DFT results

## CsRb$_2$CrF$_7$ [P4/mbm]
r2SCAN results
net spin moment: 0.18 Bohr magnetons per atom

## Co8Ni4As4P [I4/m]
PBE results
net spin moment: 0.01 Bohr magnetons per atom